Calculated properties

| crystal | symmetry | observed | method | result |
|---|---|---|---|---|
| GeHfTe4 | Pmn2_1 | GeHfTe4 (orthorhombic, Cmc21): density 7.35 g/cm³ (113 K, X-ray density) | r2SCAN+rVV10 | ρ 6.71 g cm⁻³; ΔE vs. competing phases 21 meV atom⁻¹; E_coh 3.97 eV atom⁻¹ |
| GeLi2Mg | Fm-3m | - | r²SCAN | ρ 2.94 g cm⁻³; E_coh 2.48 eV atom⁻¹; density of states at the Fermi level 0.169 per eV per atom |
| LiPd6ZnIn4 | P-3m1 | - | r²SCAN | ρ 9.90 g cm⁻³; ΔE vs. competing phases 8 meV atom⁻¹; E_coh 3.69 eV atom⁻¹; density of states at the Fermi level 0.34 per eV per atom |
| NaBa2BrO6 | Fm-3m | - | r²SCAN | ρ 5.73 g cm⁻³; ΔE vs. competing phases 61 meV atom⁻¹; E_coh 3.91 eV atom⁻¹ |
| Ag12Ga2Hg3Mg3 | R32 | - | r²SCAN | ρ 9.60 g cm⁻³; ΔE vs. competing phases 34 meV atom⁻¹; E_coh 2.38 eV atom⁻¹; density of states at the Fermi level 0.20 per eV per atom |
| Al2CuKTe4 | Ama2 | - | r2SCAN+rVV10 | ρ 4.42 g cm⁻³; ΔE vs. competing phases 56 meV atom⁻¹; E_coh 3.44 eV atom⁻¹ |
| δ-Al3Pd2 | - | density 6.132 g/cm³ (X-ray) | r²SCAN | ρ 6.14 g cm⁻³; ΔE vs. competing phases -43 meV atom⁻¹; E_coh 4.60 eV atom⁻¹; density of states at the Fermi level 0.22 per eV per atom |
| MgIn2S4 | Fd-3m | density 4.132 g/cm³ (spinel, X-ray density) | r²SCAN | ρ 4.03 g cm⁻³; ΔE vs. competing phases -19 meV atom⁻¹; E_coh 3.66 eV atom⁻¹ |
| Ge3Li2Zn | P3m1 | - | r²SCAN | ρ 4.83 g cm⁻³; ΔE vs. competing phases 38 meV atom⁻¹; E_coh 2.93 eV atom⁻¹; density of states at the Fermi level 0.16 per eV per atom |
| PbIn2Zr2S4 | P-3m1 | - | GGA-PBEsol | ρ 5.78 g cm⁻³; density of states at the Fermi level 0.46 per eV per atom |
| HfN4NaZr2 | Cmmm | - | r²SCAN | ρ 7.59 g cm⁻³; ΔE vs. competing phases 22 meV atom⁻¹; E_coh 6.44 eV atom⁻¹; density of states at the Fermi level 0.14 per eV per atom |
| Heusler Cu2TiIn | Fm-3m | - | r²SCAN | ρ 8.08 g cm⁻³; ΔE vs. competing phases 3 meV atom⁻¹; E_coh 3.87 eV atom⁻¹; density of states at the Fermi level 0.45 per eV per atom |